orthorhombic Ba2CdAs2 in Cmc2_1, orthorhombic by r2SCAN+rVV10 and r2SCAN → peak electromechanical coupling k² of the shear thickness mode 7.8 %, maximum effective transverse piezoelectric coefficient e31,f 0.70 C/m², largest energy harvesting figure of merit e31,f²/ε 3.2 GPa
Mg2B2O5 in P21/c by r2SCAN → ε∞ 2.69, ε_ionic 4.01, n 1.64, birefringence 0.062, normal-incidence reflectivity from ε∞ 0.059, αel 7.33 Å³ per formula unit; vs measured: refractive index 1.639 (suanite, at 589 nm, biaxial crystal)